According to transition-state theory on optB88-vdW//r2SCAN+rVV10, the reaction O-H* + Hf(MeCp)2Me(OMe) → O-Hf(MeCp)2(OMe)* + CH4 (Hf(MeCp)2Me(OMe) = methoxo(methyl)bis(methylcyclopentadienyl)hafnium) at a full inhibitor layer of trimethoxy(propyl)silane (bound by Si(nPr)(OMe)3 + H* → SiC5H13O2* + CH4O; 2.8 per nm²), less one molecule per cell, on amorphous SiO2 with 4.1 OH per nm² (1.45 nm² cell, gas at 10 Pa) (remark: not checked against measurements; an unconfirmed saddle; one patch of a glass that a learned potential made; the slab has a lower form; with estimated vibrations) has a log10 of the rate constant of the reaction from the adsorbed state in s⁻¹ (250 °C) of 1.8.

At the r2SCAN+rVV10 level, the reaction O-H* + O-Mg(C5H5)* → (O)2Mg* + CpH (later ligand exchange; following O-H* + MgCp2 → O-Mg(C5H5)* + CpH; the grafted Mg is bonded to one O and one OH of the surface) on amorphous InGaZnO₄ surface bearing 6.9 OH groups per nm² (lateral cell area of 1.16 nm²) (remark: may be largely strain; one patch of a glass that a learned potential made) shows a length of the new Mg-O bond in the product of 1.87 Å.

According to HSE06 ΔSCF on r2SCAN geometries, a Ga atom (with a share of the trapped electrons; neighbours O at 1.92, 2.04 and 2.27 Å; nearest metal Ga at 2.49 Å; 4.92 Å from the defect) at interstitial H (charge -1; as a hydroxyl; nearest metals Ga at 2.3 Å, Ga at 2.5 Å, Ga at 2.6 Å, Ga at 2.9 Å and Ga at 3.2 Å) in amorphous form of Ga₂O₃ (remark: not checked against measurements; a learned potential made the glass; metals trap two of the electrons, and in HSE06 such forms are almost never as stable as charge +1; includes a lasting rearrangement of the glass; without the cell's charged background, about 0.2 eV higher per unit of positive charge) has a core-level Ga 2p binding-energy shift (relative to its element's mean in the defect-free film) of -1.04 eV.

At the r2SCAN+rVV10 level, one CH4 molecule in carbon-doped oxide (SiCOH) with one CH3 for every three Si (amorphous Si₃₀C₁₀O₅₅H₃₀ model) (most favorable site in one cell, center to nearest glass atom 2.38 Å before insertion, shortest contact after insertion 2.27 Å for H–H, no thermal motion) (remark: the glass is a bond-switching model) shows a harmonic wavenumber of the guest with the glass held still (highest mode) of 3140 cm-1, a harmonic wavenumber of the guest with the glass held still (2nd highest mode) of 3130 cm-1, a harmonic wavenumber of the guest with the glass held still (3rd highest mode) of 3130 cm-1, a harmonic wavenumber of the guest with the glass held still (4th highest mode) of 3010 cm-1, a harmonic wavenumber of the guest with the glass held still (5th highest mode) of 1540 cm-1 and a harmonic wavenumber of the guest with the glass held still (6th highest mode) of 1540 cm-1.

At the rev-vdW-DF2 level, HCp adsorbed on the copper (111) surface (remark: this method missed its lab check) shows an adsorption energy (negative if bound) of -0.61 eV and a formation energy (against CH4(g) and H2(g)) of 5.39 eV.

According to CCSD(T)//ωB97X-D3(BJ), the gas-phase DEA reaction RuF₃ + e⁻ → RuF₂ + F⁻ (remark: not checked against measurements) has a thermochemical threshold energy at 0 K of -0.24 eV.

At the PBEsol on r2SCAN geometries level, the CTB on (111) in TeZn in F4̄3m (rotational twin, out-of-plane strain of −3%, with the work done against the resulting stress, held constant, included) (remark: not checked against measurements) shows a fault energy of 15.5 mJ/m².

At the B2GP-PLYP-D3(BJ)//ωB97X-D3(BJ) level, the gas-phase dissociative electron attachment e⁻ + Si(CH2tBu)Cl3 → Si(CH2tBu)Cl2 + Cl⁻ (remark: not checked against measurements) shows a thermochemical threshold energy at 0 K of 1.16 eV.

At the PBEsol + dilute-defect thermodynamics level, Si(Ti) in SiTi in Pnma (remark: not checked against measurements) shows an effective formation energy at low temperature (stoichiometric crystal) of 3.34 eV.

According to HSE06 + Boltzmann transport with a constant mean free path, AlLuNi in P6̄2m (after r2SCAN structural relaxation) (remark: not checked against measurements) has a transverse orbital magnetoresistance Δρ/ρ (averaged over three axes, with field times mean free path at 100 T nm) of 2.3 %, a transverse orbital magnetoresistance Δρ/ρ (averaged over three axes, with field times mean free path at 1000 T nm) of 52 %, a longitudinal orbital magnetoresistance Δρ/ρ (averaged over three axes, with field times mean free path at 100 T nm) of 1.2 % and a longitudinal orbital magnetoresistance Δρ/ρ (averaged over three axes, with field times mean free path at 1000 T nm) of 23 %.

At the r2SCAN level, B trapped at a vacancy in Pt in Fm-3m (vacancies in equilibrium, under 1 bar each of B2H6 and H2, if no compound forms) (remark: not checked against measurements; run without spin, though r2SCAN would give the crystal moments; beyond the dilute limit, so only a formal value) shows a log10 of the solubility in B atoms per host atom (100 °C) of 6.5, a log10 of the solubility in B atoms per host atom (400 °C) of 6.3 and a log10 of the solubility in B atoms per host atom (800 °C) of 6.3.

At the scalar-relativistic ωB97M-V level, the calcium–indium neutral-atom pair in isolation (lowest electronic state found, relative to the separated-atom limit) (remark: not checked against measurements) shows an interaction energy (0.6 Å apart) of 1000.1 eV, an interaction energy (0.7 Å apart) of 581.9 eV, an interaction energy (0.8 Å apart) of 353.9 eV, an interaction energy (0.9 Å apart) of 226.9 eV, an interaction energy (1 Å apart) of 151.4 eV and an interaction energy (1.1 Å apart) of 103.7 eV.

According to scalar-relativistic r2SCAN, an isolated pair of neutral Ca and Ag atoms (lowest electronic state found) has an energy of the next electron configuration found above the lowest (0.45 Å apart) of 0.46 eV, an energy of the next electron configuration found above the lowest (0.5 Å apart) of 0.67 eV, an energy of the next electron configuration found above the lowest (0.6 Å apart) of 0.04 eV, an energy of the next electron configuration found above the lowest (1.2 Å apart) of 0.75 eV, an energy of the next electron configuration found above the lowest (1.3 Å apart) of 0.48 eV and an energy of the next electron configuration found above the lowest (1.4 Å apart) of 0.23 eV.

At the r2SCAN+rVV10 level, AlCl3 adsorbed on bare monoclinic ZrO2(-111) (coverage 0.75 per nm², intact) (remark: at best metastable, as a reacted form is lower in r2SCAN+rVV10) shows a shortest bond from adsorbate Cl to surface Zr of 2.79 Å, a shortest bond from adsorbate Al to surface O of 1.74 Å and a largest change in Al-Cl bond length on adsorption of 0.138 Å.

According to optB88-vdW//rev-vdW-DF2, MoHO2Cl adsorbed on Mo(110) (remark: the same calculation in rev-vdW-DF2 missed its lab check) has a formation energy (against Mo(s), HCl(g), H2O(g) and H2(g)) of -4.46 eV.

According to r2SCAN, an O atom (bonded to 1 In, 1 Ga and 1 Zn; to 1 In, 1 Ga and 2 Zn without the defect; 3.69 Å from the defect) at interstitial H (charge -1; as a hydroxyl; nearest metals In at 2.5 Å, In at 2.6 Å, Zn at 2.6 Å, Zn at 2.8 Å and In at 2.9 Å) in amorphous In-Ga-Zn oxide (In:Ga:Zn = 1:1:2) (remark: not checked against measurements; a learned potential made the glass; metals trap two of the electrons, and in HSE06 such forms are almost never as stable as charge +1; without the cell's charged background, about 0.2 eV higher per unit of positive charge; with the core hole its sign may differ) has an initial-state O 1s binding-energy shift (relative to its element's mean in the defect-free film) of -0.28 eV and an initial-state O 1s binding-energy shift (relative to the same atom without the defect) of -0.38 eV.

At the rev-vdW-DF2 level, CH₃N(CH₃)CHCHN(CH₃)CH₃ on Co(0001) shows a zero-point energy change on adsorption of -0.01 eV, a net Bader charge on the adsorbate of -0.31 e, a work function change on adsorption (one adsorbate per 0.85 nm²) of -1.96 eV and a highest harmonic wavenumber of the adsorbate of 3025 cm-1.

At the harmonic transition-state theory on r2SCAN+rVV10//rev-vdW-DF2 level, the surface reaction SiH₃_ads → SiH₂_ads + H_ads on NiSi(010) terminated by both Ni and Si atoms (axis convention b < a < c) (remark: the same calculation in rev-vdW-DF2 missed its lab check on barriers) shows a log10 of the backward rate constant in s⁻¹ (300 °C, per site at unit coverages) of 1.6.

According to RPBE//rev-vdW-DF2, the reaction Ti(N(CH3)2)3(NH2)(Cp)* → Ti(HN(CH3)2)(N(CH3)2)2Cp(NH)* on N/Ti-terminated TiN(100) (remark: further bonds break past the saddle) has an activation barrier from the adsorbed reactant of 0.20 eV.

At the r2SCAN level, an O atom (bonded to 3 In and 1 Zn; 3.07 Å from the defect) at an O vacancy (charge +2; the missing O was bonded to 3 In and 1 Zn; nearest metals Zn at 2.3 Å, In at 2.3 Å, In at 2.4 Å, In at 2.7 Å and Zn at 3.1 Å) in amorphous oxide with a metal composition of In:Ga:Zn = 10:1:1 (remark: such values missed their lab check; a learned potential made the glass) shows a quadrupole coupling C_Q of ¹⁷O of 1.36 MHz and a field-gradient asymmetry η of 0.47.

At the transition-state theory on rev-vdW-DF2//r2SCAN+rVV10 level, the reaction AsH2* → AsH* + H* (decomposition of an adsorbed fragment; the group's H moves to a surface Si atom that is bonded to its site, and its As atom bonds to a surface Si atom that is bonded to its site) at neighbouring atoms of two dimers in one row (Si-AsH2 and Si-H) on Si(001) 2×1 surface without co-adsorbates (lateral cell area of 2.36 nm²) (remark: r2SCAN+rVV10 missed its lab check on barriers; a state with two lone dangling bonds may have a lower, spin-polarized form; the reference surface isn't in its lowest form) shows a log10 of the rate constant of crossing the barrier in s⁻¹ (400 °C) of 10.8, a log10 of the rate constant of crossing the barrier in s⁻¹ (600 °C) of 11.2, a log10 of the rate constant of crossing the barrier in s⁻¹ (800 °C) of 11.4 and a log10 of the rate constant of crossing the barrier in s⁻¹ (1000 °C) of 11.6.

At the LAK on r2SCAN geometries level, a Ga atom (neighbours O at 1.81, 1.84, 1.85 and 1.89 Å; nearest metal Ga at 3.08 Å; 4.64 Å from the defect) at an O vacancy (charge +1; the missing O was bonded to 3 Ga; nearest metals Ga at 2.0 Å, Ga at 2.0 Å, Ga at 2.4 Å, In at 3.4 Å and Ga at 3.7 Å) in amorphous indium-gallium oxide (1:1 In:Ga) (remark: not checked against measurements; a learned potential made the glass; it may ionize in a larger cell; the isotropic part lacks core polarization; this form is never the stable one in HSE06) shows an isotropic ⁶⁹Ga hyperfine coupling of 126 MHz, a principal ⁶⁹Ga hyperfine value (smallest in size) of 121 MHz, a principal ⁶⁹Ga hyperfine value (middle in size) of 122 MHz and a principal ⁶⁹Ga hyperfine value (largest in size) of 134 MHz.

According to CCSD(T)//ωB97X-D3(BJ), free-electron attachment to gas-phase Sn(OH) producing the atomic tin anion and neutral OH (remark: not checked against measurements) has a thermochemical threshold energy at 0 K of 2.48 eV.

At the RPBE + dilute-defect thermodynamics with r2SCAN vibrations level, antisite–interstitial pair (Si_Rh + Rh_i) in RhSi in P2₁3 (energetically most favorable configuration among those sampled) (remark: not checked against measurements) shows a log10 of the equilibrium concentration per lattice site at 400 °C (stoichiometric crystal) of -30.5, a log10 of the equilibrium concentration per lattice site at 400 °C (0.2 at.% excess Rh) of -35.0 and a log10 of the equilibrium concentration per lattice site at 400 °C (0.2 at.% excess Si) of -25.9.